Simulation summary

4H-SiC, Ru interstitial defect, overall spin moment 1 μB when the defect charge is +1, 0 μB when it is 0, metastable arrangement when it is +1 by HISS + one-dimensional multiphonon theory with HSE06 coupling (remark: one charge is never the lowest (negative U); other routes probably dominate; such values missed their lab check badly, and real capture can be far faster) → direct multiphonon electron capture cross-section at 300 K, charge state +1 1.2e-19 cm²